Simulation summary

| Compound | System | Method | Remark | Result |
|---|---|---|---|---|
| Si–Si bond cleavage in the silicon cluster model SiH3-SiH3 by H2F3⁻ in aqueous solution | extra explicit waters: 3, etchant: 1 M, mechanism: associative, path: alternative to the lowest found | ωB97M-V/SMD//B3LYP-D4 | this method missed its lab check | Gibbs energy of activation at 25 °C taken as the largest increase from the reactants or any preceding minimum 98.0 kJ/mol |
| Cl-adsorbed Al(110) (θ = 17.8 Cl/nm², initially adsorbate-free surface) | reaction HCl(g) → Cl(surface) + 1/2 H2(g), periodic surface cell, 0.90 nm² in area | RPBE//r2SCAN+rVV10 | r2SCAN+rVV10 missed its lab check; a rebuilt layer, which a real surface needn't reach | mean ΔE_rxn from zero up to this coverage -0.95 eV |